DFT results

crystal  case  functional  remark  electron affinity (from the bulk band edge, mean of both faces) [eV]
a free-standing (100) film of 6 cation layers cut from monoclinic (P21/c) Hf0.5Zr0.5O2  Hf and Zr in alternate planes, with 1 NH3 taken up on each face per 27 Å² cell  r2SCAN+rVV10  not checked against measurements; sensitive to the arrangement of H; the k-mesh can miss a band edge  1.56
isolated slab with 5 metal-atom layers built from bulk non-polar Pbcn HfO2 in the (100) orientation  indices in the a, b, c = 4.9, 5.7, 5.2 Å setting, adsorbate-free  r2SCAN+rVV10  not checked against measurements; the k-mesh can miss a band edge  2.76
free-standing (100) slab of antipolar orthorhombic (Pbca) ZrO2 with 6 cation layers  bare slab, lateral cell dimensions optimized, areas based on the original cut, indices in the 10.1 × 5.3 × 5.1 Å basis  r2SCAN+rVV10  not checked against measurements; the k-mesh can miss a band edge  3.52
self-standing TiO2(001) film of 5 cationic layers derived from the bulk brookite structure  indices in the a, b, c = 9.2, 5.4, 5.1 Å setting, adsorbate-free  one-shot HSE06 on r2SCAN+rVV10 orbitals and geometries  not checked against measurements; one-shot gaps come out too wide in this compound; the k-mesh can miss a band edge  3.93